Compound & Symmetry & Method & Result \\
\hline
WCoIr & Imm2 & optB88-vdW & volume per atom 14 Å³ per atom \\
CuNi$_7$ & Fm$\bar{3}$m & EAM (force field) & softest optical mode frequency at q = 0 (negative if unstable) 138.5 1/cm \\